Computed values

formula & symmetry & method & result \\
\hline
MnAl2I2Br6 & C2/m & r2SCAN+U+rVV10 & nearest-neighbour Al–Br distance 2.33 Å; nearest-neighbour Al–I distance 2.48 Å; nearest-neighbour Mn–Br distance 2.69 Å \\
Sr2AgSbO6 & P21/c & r²SCAN & nearest-neighbour Sb–O distance 1.94 Å; nearest-neighbour Ag–O distance 2.00 Å; nearest-neighbour Sr–O distance 2.44 Å \\
Cu2PdF6 & C2/c & r²SCAN & nearest-neighbour Cu–F distance 1.87 Å; nearest-neighbour Pd–F distance 1.99 Å \\
Cu2PdSiTe4 & I-42m & r2SCAN+rVV10 & nearest-neighbour Cu–Te distance 2.54 Å; nearest-neighbour Si–Te distance 2.54 Å; nearest-neighbour Pd–Te distance 2.62 Å \\
Cu3PO4 & I-42m & r²SCAN & nearest-neighbour P–O distance 1.55 Å; nearest-neighbour Cu–O distance 2.10 Å \\
C14H16CdI2N4O2 & C2/c & r2SCAN+rVV10 & nearest-neighbour N–H distance 1.02 Å; nearest-neighbour H–C distance 1.08 Å; nearest-neighbour C–O distance 1.22 Å; nearest-neighbour N–C distance 1.34 Å; nearest-neighbour N–Cd distance 2.27 Å; nearest-neighbour Cd–I distance 2.73 Å \\
PdSe2Cl6 & C2/c & r2SCAN+rVV10 & nearest-neighbour Se–Cl distance 2.16 Å; nearest-neighbour Pd–Cl distance 2.32 Å \\
C10H8Cl2O4 & P-1 & r2SCAN+rVV10 & nearest-neighbour C–H distance 1.08 Å; nearest-neighbour C–O distance 1.21 Å; minimum C–C interatomic distance 1.38 Å; nearest-neighbour C–Cl distance 1.72 Å \\
YBiRuO6 & P-31c & r²SCAN & nearest-neighbour Ru–O distance 1.94 Å; nearest-neighbour Y–O distance 2.23 Å; nearest-neighbour Bi–O distance 2.30 Å \\
U2Co3IrP4 & P-4m2 & r²SCAN & nearest-neighbour Co–P distance 2.23 Å; nearest-neighbour Ir–P distance 2.39 Å; nearest-neighbour U–P distance 2.95 Å \\
CsHgScTe3 & Cmcm & r2SCAN+rVV10 & nearest-neighbour Hg–Te distance 2.76 Å; nearest-neighbour Sc–Te distance 2.99 Å; nearest-neighbour Cs–Te distance 3.85 Å \\
Sr8Ag2Si & Cm & r²SCAN & nearest-neighbour Sr–Ag distance 3.18 Å; nearest-neighbour Sr–Si distance 3.24 Å \\
AgAlF5 & Immm & r²SCAN & nearest-neighbour Al–F distance 1.80 Å; nearest-neighbour Ag–F distance 2.04 Å \\
In4GaBi3 & C2/m & r2SCAN+rVV10 & nearest-neighbour In–Ga distance 2.86 Å; nearest-neighbour In–Bi distance 3.06 Å; minimum Bi–Bi interatomic distance 3.20 Å; minimum In–In interatomic distance 3.20 Å \\
MgAuZn & P-62m & r²SCAN & nearest-neighbour Au–Zn distance 2.61 Å; nearest-neighbour Mg–Au distance 2.84 Å \\
Sc2Rh5SnSi2 & P4/mbm & r²SCAN & nearest-neighbour Rh–Si distance 2.38 Å; nearest-neighbour Sc–Si distance 2.70 Å; nearest-neighbour Rh–Sn distance 2.76 Å \\